PBE0 predicts that Ge<sub>2</sub>SnN<sub>4</sub> [P2<sub>1</sub>/m, monoclinic] has a computed smallest valence-to-conduction band gap at the same k-point of 2.998 eV.